DFT results

Crystal  Space group  System  Theory  Remark  Result
the gas-phase dissociative electron attachment e⁻ + MoCl(CO)2 → Mo(CO)2 + Cl⁻  -  -  B2GP-PLYP-D3(BJ)//ωB97X-D3(BJ)  not checked against measurements; a ground state's spin is unsure  thermochemical threshold energy at 0 K 0.66 eV
the gas-phase protolysis NbCl5 + (CH3)2NNH2 → Nb(CH3N(CH3)NH)Cl4 + HCl  -  -  ωB97X-D3(BJ)  -  H-Cl distance (new bond in the second product) 1.28 Å; H-Cl Mayer bond order (new bond in the second product) 0.99
the aqueous cleavage of the Ge-S bond of GeH2(OH)-SGeH3 (a cluster model of GeS2) by acid hydrolysis with H3O⁺  -  3 further explicit waters, etchant at 1 mol/L, direct path with no adduct  B3LYP-D4/C-PCM  this method missed its lab check; probably too high, as the hydronium must stay beside the bond  Gibbs energy rise at 25 °C (between the two points that set ωB97M-V's barrier) 98.0 kJ/mol
Si4O5N2 on (001)-oriented Si  -  N atom (bonded to 3 Si at 1.74 to 1.79 Å; 2.6 Å from the defect's centre; 0.3 Å into the amorphous Si4O5N2 from the interface) at an O vacancy (charge 0; 2.7 Å into the amorphous Si4O5N2 from the interface) in a stack  PBEsol ΔSCF on HSE06 geometries  atoms' shifts narrowly missed their lab check; one small model of the interface  core-level N 1s binding-energy shift (relative to the same atom without the defect) 0.04 eV; initial-state part of the N 1s shift (relative to the same atom without the defect) 0.21 eV; final-state (screening) part of the N 1s shift (relative to the same atom without the defect) -0.17 eV
water impurity in amorphous In2O3 (one extra H2O, in molecular form or as two OH groups)  -  at a site beside a void where it rests at charge 0 as two hydroxyls, with O bonded to In at 2.19 Å, In at 2.20 Å, In at 2.62 Å, and O bonded to In at 2.21 Å, In at 2.23 Å  r2SCAN  a learned potential made the glass; not checked against measurements, and a related check on crystals missed; one site in one model  energy as two hydroxyls less that as the whole molecule -0.50 eV
SiO2 on Si(001) under 1.5% biaxial tension  -  Si atom (bonded to 1 H at 1.49 Å and 4 O at 1.69 to 1.75 Å; bonded to the added H; 4.3 Å into the amorphous SiO2 from the interface) at interstitial H (charge -1; 5.3 Å into the amorphous SiO2 from the interface) in a stack  HSE06 ΔSCF  atoms' shifts narrowly missed their lab check; one small model of the interface; the frozen core made Si's shifts 12% too large in test molecules; includes this model's interface dipole  core-level Si 2p binding-energy shift (relative to the mean line inside the Si without the defect) 2.11 eV
fragmentation of surface-bound Al(N(CH3)2)3I into Al(N(CH3)2)2I and N(CH3)2 adsorbates on the aluminum-terminated (110) face of Al3Ti  -  -  harmonic transition-state theory on RPBE//rev-vdW-DF2  -  log10 of the forward rate constant in s⁻¹ (200 °C) 9.1; log10 of the forward rate constant in s⁻¹ (300 °C) 9.8; log10 of the forward rate constant in s⁻¹ (400 °C) 10.3; log10 of the backward rate constant in s⁻¹ (300 °C, per site at unit coverages) -1.3
Σ3 (112)[1-10] symmetric tilt grain boundary in CsCl-type NiAl  -  -  PBEsol  not checked against measurements  grain boundary energy 0.405 J/m²
α-Al2O3  -  Zr_Al-H_i associate, charge -1, C3 symmetry, local vibrational mode: the highest of 2, mainly a stretch of Zr-H  PBEsol at r2SCAN's lattice  -  harmonic wavenumber 2280 cm-1
H-covered Si(100)-p(2×1) with all dimers doubly occupied (one H per dimer Si)  -  reacted SO2 (inserted into a surface Si-Si bond), θ = 0.85 nm⁻²  r2SCAN on r2SCAN+rVV10 geometries  other products may be lower  shift of the vacuum level by the adsorbate (relative to the adsorbate-free surface) 0.67 eV
amorphous InGaO_x (In/Ga = 3/1)  -  In atom (bonded to 5 O; 3.93 Å from the defect) at an O vacancy holding two H (charge +2; as one H on metal and a hydroxyl; the missing O was bonded to 3 In; nearest metals In at 1.8 Å, In at 2.2 Å, In at 2.3 Å, In at 3.7 Å and In at 3.7 Å)  r2SCAN  not checked against measurements; a learned potential made the glass; without the cell's charged background, about 0.2 eV higher per unit of positive charge; with the core hole its sign may differ  initial-state In 1s binding-energy shift (relative to its element's mean in the defect-free film) 0.13 eV; initial-state In 1s binding-energy shift (relative to the same atom without the defect) 0.10 eV
tetragonal (P42/nmc) ZrO2 with La on 6.25% of the cation sites and Nb on 6.25% of the cation sites  -  stress-free, one quasi-random Zr28La2Nb2O64 cell  HSE06  not checked against measurements  mean optical permittivity 4.74
tetragonal (P42/nmc) Hf0.5Zr0.5O2 with Y on 6.25% of the cation sites and compensating vacancies on 1.56% of the O sites  -  clamped to the polar phase's (111) plane at 0% biaxial strain, in its own lowest orientation, one quasi-random Hf15Zr15Y2O63 cell  PBEsol  not checked against measurements  computed band gap (counting any defect levels) 4.14 eV
interstitial H in amorphous In-Ga-O with an In/Ga atomic ratio of 1/1  -  180-atom model no. 2, EF = E_CBM, chemical potential from ½H2  HSE06 (relaxed in HSE06)  a learned potential made the glass; the activation energy is too high, to judge by measurements; the highest saddle's energy is only estimated  lowest formation energy plus long-range migration barrier (charge +1) 0.31 eV
amorphous In-Ga-Zn oxide (In:Ga:Zn = 10:1:1)  -  In atom (with a share of the trapped electrons; neighbours O at 2.07, 2.08 and 2.20 Å; nearest metal Zn at 3.06 Å; 2.7 Å from the defect) at interstitial H (charge -1; as a hydroxyl; nearest metals In at 2.6 Å, In at 2.6 Å, In at 2.6 Å, In at 2.7 Å and In at 3.4 Å)  r2SCAN  a learned potential made the glass; it may ionize in a larger cell; metals trap two of the electrons, and in HSE06 such forms are almost never as stable as charge +1  gain of s electrons in the atom's sphere (relative to the same atom without the defect) 0.15
the gas-phase oxidative addition IrH(PF3)3 + H2 → IrH3(PF3)3  -  -  ωB97X-D3(BJ)  -  Hirshfeld charge on the Ir in the first reactant -0.23 e; H-H distance (reacting bond in the second reactant) 0.76 Å; H-H Mayer bond order (reacting bond in the second reactant) 1.00
4H-SiC  P63mc  Sr on C's site, on the 2a site with 4 Si neighbours at a mean 1.89 Å  HSE06  a lower state may be missing  emission width at 300 K (electron capture at charge +3) 0.34 eV
alpha-quartz SiO2  No. 154  Fe_Si defect, charge 0, spin 2, about C2 symmetry, nucleus: Si with 4 O at 1.60 to 1.62 Å, 3.2 Å from the atom with the most spin, mean of 2 alike  PBEsol on HSE06 geometries  the isotropic part lacks core polarization  isotropic ²⁹Si hyperfine coupling a -10.6 MHz; axial ²⁹Si hyperfine coupling b (A∥ = a + 2b) -1.08 MHz
gas-phase reaction Al(CH3)3 → Al(CH3)2 + CH3  -  -  a collision-limit estimate on ωB97M(2)//PBE0-D3(BJ) with Lindemann falloff  not checked against measurements  log10 of an upper bound on the rate constant in s⁻¹ (300 °C, in 100 Pa of N2) -14.3
bare monoclinic ZrO2(-111)  -  surface Zr atom (bonded to 6 O, and to N of the adsorbate; 0.9 Å below the adsorbate-free surface's top heavy atom; one of 2 alike) beside intact adsorbed HfCp(NMe2)3, coverage 0.75 per nm²  r2SCAN on r2SCAN+rVV10 geometries  -  Bader charge of Zr (ground state) 2.63 e; Bader charge of Zr (with the core hole, counting its charge) 2.65 e; range of the initial-state Zr 3d5/2 shifts over the like atoms (highest less lowest) 0.21 eV
zinc-blende AlP  No. 216  B_P defect, each chemical potential set to the energy per atom of the pure element  HSE06  not checked against measurements  formation energy with Fermi level in mid gap 4.13 eV; most stable charge with Fermi level in mid gap -1 e; formation energy with Fermi level at valence band top (charge 0) 4.60 eV; formation energy with Fermi level at valence band top (charge -1) 5.27 eV; formation energy with Fermi level at valence band top (charge -2) 6.61 eV
bare Cu(111)  -  one impact of a neutral 50 eV Ar atom, incident along the normal, aimed at a point 0.1 Å from the highest Cu atom, on a line that passes 0.10 Å from Cu at the top and 1.36 Å from Cu 2.1 Å below the top, slab at 0 K, depths below the host's highest atom, negative above it  r2SCAN molecular dynamics  one trajectory, not a mean  depth of the projectile (at 0.8 fs) -3.97 Å; depth of the projectile (at 5 fs) -3.32 Å; depth of the projectile (at 9.2 fs) -2.67 Å; depth of the projectile (at 13.4 fs) -2.02 Å; depth of the projectile (at 17.8 fs) -1.38 Å; depth of the projectile (at 20.9 fs) -1.09 Å
gaseous Ir(Me-amd)(CO)  -  name: carbonyl(N,N'-dimethylacetamidinato)iridium  binary-encounter-Bethe (BEB) theory on Hartree-Fock orbitals with an ωB97M-V threshold  not checked against measurements; Hartree-Fock's electronic state may differ from DFT's  total electron-impact ionization cross section at 8 eV 0.225 Å²; total electron-impact ionization cross section at 10 eV 1.05 Å²; total electron-impact ionization cross section at 12 eV 2.24 Å²; total electron-impact ionization cross section at 15 eV 4.34 Å²; total electron-impact ionization cross section at 20 eV 8.73 Å²; total electron-impact ionization cross section at 30 eV 15.7 Å²
the aqueous oxidation of the Ge-Si bond of Ge(SiH3)(OH)2-SiH3 (a cluster model of SiGe) by H2O2 with F⁻  -  3 further explicit waters, etchant at 1 mol/L, its parts already together, multistep oxidation  r2SCAN-D4/SMD//B3LYP-D4  this method missed its lab check  Gibbs energy of the fourth transition state relative to the separated reactants (Ge-O forms, O-O breaks and 2 H transfers, 25 °C) 37.3 kJ/mol; Gibbs energy of the product complex relative to the separated reactants (25 °C) -448.7 kJ/mol